Calculated properties

Cr solute atom at the [1-10]-axis Σ11 symmetric tilt CSL boundary on the (113) plane of fcc Ir, one impurity atom per 0.86 nm² by r2SCAN meta-GGA (remark: this method missed its lab check) => segregation energy from a substitutional site in bulk Ir (negative if bound) (most stable site) 0.00 eV
clean (111) surface of platinum, surface Pt atom (bonded to 9 Pt, and to W of the adsorbate; level with the adsorbate-free surface's top heavy atom) beside the adsorbed product of the step W(CO)6 → W(CO)5* + CO*, adsorption density 0.94 nm⁻² by r2SCAN on r2SCAN+rVV10 geometries (remark: the program warned about the relaxation's electronic state; the product may have lower forms) => Bader charge of Pt (ground state) -0.21 e, Bader charge of Pt (with the core hole, counting its charge) -0.14 e
bare Rh(111), ordered monolayer of the thiol C11H24OS (R-SH → RS* + ½ H2, R = 11-hydroxyundecyl), 4.6 molecules per nm², 2 per cell by optB88-vdW on rev-vdW-DF2 geometries (remark: not checked against measurements) => reaction energy per molecule (from the uncoated surface and the gas, negative if favourable) -3.20 eV
the gas-phase protolysis CuI + (CH3)3CNH2 → Cu((CH3)3CNH) + HI by ωB97X-D3(BJ) => Cu-N distance (new bond in the first product) 1.83 Å, Cu-N Mayer bond order (new bond in the first product) 0.96, Hirshfeld charge on the Cu in the first product 0.35 e, H-I distance (new bond in the second product) 1.61 Å, H-I Mayer bond order (new bond in the second product) 0.99
bare β-Ga2O3(010), ordered monolayer of the amine C4H11N (R-NH2 → RNH2*, R = butyl), 1.46 molecules per nm², 1 per cell by rev-vdW-DF2 (remark: this kind of calculation missed its lab check; such changes were mostly too negative) => change in work function on coating (the step in the vacuum level, with no band bending) -1.18 eV
amorphous 4:2:3 indium-gallium-zinc oxide, In atom (neighbours O at 2.17, 2.17, 2.17, 2.21, 2.22 and 2.35 Å; nearest metal Zn at 2.94 Å; 4.78 Å from the defect) at an O vacancy holding one H (charge 0; as H on metal; the missing O was bonded to 1 In, 1 Ga and 2 Zn; nearest metals Zn at 1.8 Å, Ga at 1.9 Å, Zn at 2.1 Å, In at 2.6 Å and Zn at 3.3 Å) by LAK on r2SCAN geometries (remark: not checked against measurements; a learned potential made the glass; it may ionize in a larger cell; the isotropic part lacks core polarization; this form is never the stable one in HSE06) => isotropic ¹¹⁵In hyperfine coupling 198 MHz, principal ¹¹⁵In hyperfine value (smallest in size) 195 MHz, principal ¹¹⁵In hyperfine value (middle in size) 196 MHz, principal ¹¹⁵In hyperfine value (largest in size) 203 MHz
ZnO, Cu-N pair (Cu_Zn–N_O), charge -1, C3v symmetry, local vibrational mode: the highest of 2, 2-fold degenerate by r2SCAN meta-GGA (remark: may lie within the host's longitudinal optical band) => share of the mode's kinetic energy (on the defect's N) 0.81, share of the mode's kinetic energy (on a Zn 1.92 Å from the defect's N, the higher in share of 2 such) 0.03, share of the mode's kinetic energy (on a Zn 1.92 Å from the defect's N, the lower in share of 2 such) 0.03
amorphous InGaZnO4 generated with a cooling rate of 270 K/ps, Ga atom (bonded to 4 O; 3.51 Å from the defect) at an O vacancy with one H 2.3 Å away (charge -1; as H on metal; the missing O was bonded to 2 In and 2 Zn; the metals nearest to the vacant site are Zn at 1.6 Å, In at 1.8 Å, Zn at 1.9 Å, In at 2.3 Å and Ga at 3.4 Å) by HSE06 on r2SCAN geometries (remark: such values missed their lab check; a learned potential made the glass; it may ionize in a larger cell; metals trap two of the electrons, and in HSE06 such forms are almost never as stable as charge +1; the sign means little, as η is near 1) => quadrupole coupling C_Q of ⁷¹Ga -8.1 MHz
the reaction Co(tmeda)Cl2* + H* → Co(tmeda)Cl* + HCl* on Co/Si-terminated CoSi2(110), tmeda: tetramethylethylenediamine by r2SCAN+rVV10//rev-vdW-DF2 (remark: this method puts whole depositions too far uphill) => reaction energy (each species adsorbed separately) 0.60 eV
amorphous 1:3:6 indium-gallium-zinc oxide, O atom (bonded to 2 Ga and 2 Zn; 2.83 Å from the defect) at interstitial H (charge -1; as H on metal; nearest metals Zn at 1.7 Å, Ga at 1.9 Å, Zn at 2.1 Å, Ga at 2.4 Å and Zn at 2.9 Å) by LAK on r2SCAN geometries (remark: such values missed their lab check; a learned potential made the glass; usually not the lowest form at this charge) => quadrupole coupling C_Q of ¹⁷O -3.53 MHz
gaseous Se(NMe2), name: (dimethylamido)selenium by binary-encounter-Bethe (BEB) theory on G0W0 levels//ωB97X-D3(BJ) (remark: not checked against measurements) => total electron-impact ionization cross section at 50 eV 12.7 Å², total electron-impact ionization cross section at 70 eV 13.1 Å², total electron-impact ionization cross section at 100 eV 12.4 Å², total electron-impact ionization cross section at 200 eV 9.55 Å², total electron-impact ionization cross section at 500 eV 5.47 Å², total electron-impact ionization cross section at 1000 eV 3.28 Å²
breaking of the Si-N bond by H2F3⁻(aq) in SiN_x modeled as the cluster Si(OH)3-NHSi(OH)3, with 3 extra explicit water molecules and 1 M etchant, via an associative route by PBE0-D3(BJ)/SMD//B3LYP-D4 (remark: this method missed its lab check; ωB97M-V's Si-N barriers are far below those from measured etch rates) => Gibbs energy barrier at 25 °C (largest rise from the reactants or any minimum reached first) 40.2 kJ/mol, log10 of the Eyring rate per bond in s⁻¹ (25 °C, 1 mol/L of etchant) 5.7
free-standing (101) slab of tetragonal (P42/nmc) HfO2 with 6 cation layers, indexed on a 3.6 × 3.6 × 5.2 Å cell, with 2 H2O taken up on each face, doped with 2 Gd for Hf and 1 O vacancy per 45 Å² cell, dopants in the second cation layer at the face with the lower vacuum level before doping by r2SCAN on r2SCAN+rVV10 geometries (remark: not checked against measurements) => solution energy (taking up bixbyite Gd2O3 and giving off monoclinic HfO2) -0.413 eV per Gd
cleavage of the Si-N bond in Si(NHSiH3)(NH2)2-NH2 (Si3N4 cluster model) by aqueous HF in the presence of H3PO4, 3 more waters included explicitly, 1 mol dm⁻³ etchant with its components already associated, proceeds associatively by ωB97M-V/SMD//B3LYP-D4 (remark: this method missed its lab check; the change with temperature is unreliable; ωB97M-V's Si-N barriers are far below those from measured etch rates) => Gibbs energy barrier at 80 °C (largest rise from the reactants or any minimum reached first) 76.9 kJ/mol, log10 of the Eyring rate per bond in s⁻¹ (80 °C, 1 mol/L of preassociated etchant) 1.5, Gibbs energy barrier at 160 °C (largest rise from the reactants or any minimum reached first) 76.2 kJ/mol, log10 of the Eyring rate per bond in s⁻¹ (160 °C, 1 mol/L of preassociated etchant) 3.8
anatase TiO2, Cr atom occupying a Ti lattice site (Cr_Ti), charge +2, spin 1, about Cs symmetry, nucleus: O with 1 Cr at 1.62 Å and 2 Ti at 2.18 to 2.30 Å, 1.62 Å from the atom with the most spin by DD-PBE0 on HSE06 geometries (remark: a lower, rearranged state exists; the ground state is unsure) => isotropic ¹⁷O hyperfine coupling a 5.33 MHz, axial ¹⁷O hyperfine coupling b (A∥ = a + 2b) 3.90 MHz, quadrupole coupling eQVzz/h of ¹⁷O 1.35 MHz, net spin on the atom (in its Voronoi cell) -0.128 electrons
cleavage of the Sn–O bond by H3PO4 in water for the Sn(OH)3-OSn(OH)3 cluster model of SnO2, no further explicit solvent waters, etchant at 1 M, metal binds the new group first by PBE0-D3(BJ)/SMD//B3LYP-D4 (remark: this method missed its lab check; the change with temperature is unreliable; the metal has fewer neighbors than in many solids, so may react far more easily than its film; the metal may hold too few waters; ωB97M-V's barriers on metals are below measured ones; forms with a further bridge, which can be much lower, were left out) => log10 of the Eyring rate per bond in s⁻¹ (80 °C, 1 mol/L of etchant) 6.2, log10 of the Eyring rate per bond in s⁻¹ (160 °C, 1 mol/L of etchant) 7.4
isolated In adatom on H-terminated Ge(100)-(2×1) (one H per dimer atom) by transition-state theory on PBEsol with r2SCAN+rVV10's prefactor (remark: the same calculation in r2SCAN+rVV10 missed its lab check on barriers) => rate per path of hopping in the easiest direction (25 °C) 1.8e+09 s⁻¹, rate per path of hopping in the easiest direction (100 °C) 6.1e+09 s⁻¹, rate per path of hopping in the easiest direction (250 °C) 2.4e+10 s⁻¹
gaseous SeH(NMe2), name: (dimethylamido)hydridoselenium by binary-encounter-Bethe (BEB) theory on Hartree-Fock orbitals with an ωB97M-V threshold (remark: this method missed its lab check) => peak total electron-impact ionization cross section 12.3 Å²
Rh at the coincidence interface of Cu(111) with N-terminated TiN(111), one solute atom per 0.66 nm², matched at 4:3 surface cells, rotated by 30°, TiN strained by -2.4% and -2.4% by DFT (PBEsol) (remark: the same calculation in r2SCAN missed its lab check; an idealized interface, with no sites tried inside the TiN) => Rice-Wang change in the work of separation per solute atom (negative if embrittling) (solute on the TiN fracture surface) 0.73 eV
the gas-phase silylation SiH2I2 + SiHCl3 → SiHI2SiCl3 + H2 by transition-state theory with Eckart tunneling on PW6B95-D3(BJ)//ωB97X-D3(BJ) (remark: not checked against measurements) => log10 of the rate constant in cm³ molecule⁻¹ s⁻¹ (100 °C, high-pressure limit) -50.2, log10 of the rate constant in cm³ molecule⁻¹ s⁻¹ (200 °C, high-pressure limit) -42.8, log10 of the rate constant in cm³ molecule⁻¹ s⁻¹ (300 °C, high-pressure limit) -37.9, log10 of the rate constant in cm³ molecule⁻¹ s⁻¹ (400 °C, high-pressure limit) -34.4
AlN, Ga-N pair (Ga_Al–N_i), charge +1, spin 1, about Cs symmetry, nucleus: N with 1 N at 1.27 Å, 1 Al at 1.90 Å and 1 Ga at 1.96 Å, part of the defect and with the most spin by HSE06 hybrid DFT => isotropic ¹⁴N hyperfine coupling a 11.1 MHz, axial ¹⁴N hyperfine coupling b (A∥ = a + 2b) 13.2 MHz, quadrupole coupling eQVzz/h of ¹⁴N -1.18 MHz, field-gradient asymmetry η 0.18, net spin on the atom (in its Voronoi cell) 0.851 electrons, net s spin on the atom (in its PAW sphere) 0.018 electrons
free-standing (101) slab of tetragonal (P42/nmc) ZrO2 with 6 cation layers, 3.6 × 3.6 × 5.2 Å indexing cell, 2 H2O per face, 1 Zr replaced by Sr and 1 missing O per 45 Å² cell, dopants in the middle layers by r2SCAN on r2SCAN+rVV10 geometries (remark: not checked against measurements; includes a rearrangement of a face; sensitive to the arrangement of H) => magnitude of the change on doping in the vacuum-level step 0.13 eV
Ga-Zn-O in the amorphous phase (Ga:Zn at. ratio 1:1), O atom (bonded to 2 Ga and 1 Zn at 1.86 to 1.87 Å), defect-free, melt-quenched sample 6 by r2SCAN with semicore states (remark: such values missed their lab check; a learned potential made the glass) => quadrupole coupling C_Q of ¹⁷O 5.23 MHz
one N atom on free-standing monolayer 1H-WS2 lacking two S atoms, one from each face and as near each other as possible, transition-state structure for through-plane transport by RPBE-D3(0) on r2SCAN+rVV10 geometries (remark: bonds of the sheet break open) => net spin moment 1 μB